We ran SevenNet-0 (machine-learned potential) on orthorhombic Nb4Pd5Pt [#38] and found that its isotropic shear modulus μ (Hill approximation) is 30.10 GPa, its E_Hill is 85.64 GPa, its maximum phonon frequency at Γ (simulation cell) is 163.6 1/cm, its isotropic Poisson ratio (VRH) is 0.423, its aggregate compressional wave velocity VP is 4.504 km s⁻¹ and its transverse elastic wave velocity in the polycrystal is 1.649 km s⁻¹.
We ran PET-OMat-S (machine-learned potential) on orthorhombic AuAg4Al [#65] and found that its isotropic shear modulus μ (Hill approximation) is 22.74 GPa, its E_Hill is 63.39 GPa, its isotropic Poisson ratio (VRH) is 0.394, its aggregate compressional wave velocity VP is 3.525 km s⁻¹, its transverse elastic wave velocity in the polycrystal is 1.473 km s⁻¹ and its Debye temperature from elastic constants is 191.8 K.
We ran MACE-MPA-0+D3(BJ) (machine-learned potential) on triclinic LuSc2CuO6 [#2] and found that its isotropic shear modulus μ (Hill approximation) is 67.01 GPa, its E_Hill is 177.6 GPa, its maximum phonon frequency at Γ (simulation cell) is 644.4 1/cm, its enthalpy of mixing ΔH_mix from the P-1 end members Lu3CuO6 and Sc3CuO6 is 11.37 meV/atom, its isotropic Poisson ratio (VRH) is 0.325 and its aggregate compressional wave velocity VP is 6.444 km s⁻¹.
When Sr2Ir3CuGa4 [P-4m2] is calculated with PET-MAD-S 1.6 (machine-learned potential), the isotropic shear modulus μ (Hill approximation) is 27.08 GPa, the E_Hill is 74.71 GPa, the elastic stiffness coefficient c11 is 150.0 GPa, the elastic stiffness coefficient c12 is 64.13 GPa, the elastic stiffness coefficient c13 is 90.10 GPa and the elastic stiffness coefficient c33 is 146.7 GPa.
We ran PET-OMat-S (machine-learned potential) on rhombohedral BaNiSn2 [#166] and found that its isotropic shear modulus μ (Hill approximation) is 30.20 GPa, its E_Hill is 74.90 GPa, its elastic stiffness coefficient c11 is 100.4 GPa, its elastic stiffness coefficient c12 is 30.85 GPa, its elastic stiffness coefficient c13 is 27.34 GPa and its elastic stiffness coefficient c33 is 68.45 GPa.
We ran DFT (PBEsol) on CsRb4I5 [Immm] and found that its isotropic shear modulus μ (Hill approximation) is 5.07 GPa, its E_Hill is 13.14 GPa, its isotropic Poisson ratio (VRH) is 0.297, its aggregate compressional wave velocity VP is 2.181 km s⁻¹ and its transverse elastic wave velocity in the polycrystal is 1.173 km s⁻¹.
When hexagonal LaMn6Sn4Ge2 [#191] is calculated with MACE-MPA-0 (machine-learned potential), the isotropic shear modulus μ (Hill approximation) is 59.22 GPa, the E_Hill is 142.2 GPa, the elastic stiffness coefficient c11 is 146.2 GPa, the elastic stiffness coefficient c12 is 45.47 GPa, the elastic stiffness coefficient c13 is 28.40 GPa and the elastic stiffness coefficient c33 is 220.9 GPa.
When orthorhombic Cd2HgSeTe2 [#36] is calculated with PET-OMat-S (machine-learned potential), the isotropic shear modulus μ (Hill approximation) is 13.37 GPa, the E_Hill is 35.78 GPa, the isotropic Poisson ratio (VRH) is 0.338, the aggregate compressional wave velocity VP is 2.988 km s⁻¹, the transverse elastic wave velocity in the polycrystal is 1.478 km s⁻¹ and the Debye temperature from elastic constants is 152.0 K.
When orthorhombic Sc5PBiAs3 [#44] is calculated with PET-OMat-S (machine-learned potential), the isotropic shear modulus μ (Hill approximation) is 44.22 GPa, the E_Hill is 111.7 GPa, the maximum phonon frequency at Γ (simulation cell) is 307.6 1/cm, the enthalpy of mixing ΔH_mix from the Immm end members Sc5PBi4 and Sc5PAs4 is 23.12 meV/atom, the isotropic Poisson ratio (VRH) is 0.263 and the aggregate compressional wave velocity VP is 5.088 km s⁻¹.
We ran MACE-MPA-0 (machine-learned potential) on tetragonal Sc2Cu2Bi [#127] and found that its isotropic shear modulus μ (Hill approximation) is 31.35 GPa, its E_Hill is 82.60 GPa, its elastic stiffness coefficient c11 is 122.0 GPa, its elastic stiffness coefficient c12 is 46.60 GPa, its elastic stiffness coefficient c13 is 61.50 GPa and its elastic stiffness coefficient c33 is 96.07 GPa.
We ran PET-OMAD-S (machine-learned potential) on orthorhombic CaRhBi [#62] and found that its isotropic shear modulus μ (Hill approximation) is 22.62 GPa, its E_Hill is 61.61 GPa, its isotropic Poisson ratio (VRH) is 0.362, its aggregate compressional wave velocity VP is 3.479 km s⁻¹, its transverse elastic wave velocity in the polycrystal is 1.617 km s⁻¹ and its Debye temperature from elastic constants is 192.0 K.
When monoclinic BaAl4O7 [#15] is calculated with DFT (PBEsol), the isotropic shear modulus μ (Hill approximation) is 46.87 GPa, the E_Hill is 122.4 GPa and the isotropic Poisson ratio (VRH) is 0.305.
When Hf5Te8 [C2/m] is calculated with MACE-MPA-0 (machine-learned potential), the isotropic shear modulus μ (Hill approximation) is 28.29 GPa, the E_Hill is 70.93 GPa, the isotropic Poisson ratio (VRH) is 0.254, the aggregate compressional wave velocity VP is 3.189 km s⁻¹, the transverse elastic wave velocity in the polycrystal is 1.833 km s⁻¹ and the Debye temperature from elastic constants is 197.2 K.
When rhombohedral HgAsP [#160] is calculated with MACE-MPA-0 (machine-learned potential), the isotropic shear modulus μ (Hill approximation) is 10.12 GPa, the E_Hill is 26.21 GPa, the elastic stiffness coefficient c11 is 77.69 GPa, the elastic stiffness coefficient c12 is 30.86 GPa, the elastic stiffness coefficient c13 is 10.39 GPa and the elastic stiffness coefficient c33 is 12.59 GPa.
We ran DFT (PBEsol) on tetragonal Rb2K2OBr2 [#139] and found that its isotropic shear modulus μ (Hill approximation) is 8.38 GPa, its E_Hill is 21.46 GPa, its elastic stiffness coefficient c11 is 36.70 GPa, its elastic stiffness coefficient c12 is 7.17 GPa and its elastic stiffness coefficient c13 is 7.03 GPa.
When monoclinic Mg3SeTe2 [#9] is calculated with PET-MAD-S 1.6 (machine-learned potential), the isotropic shear modulus μ (Hill approximation) is 14.76 GPa, the E_Hill is 39.36 GPa, the isotropic Poisson ratio (VRH) is 0.333, the aggregate compressional wave velocity VP is 4.032 km s⁻¹, the transverse elastic wave velocity in the polycrystal is 2.018 km s⁻¹ and the Debye temperature from elastic constants is 214.4 K.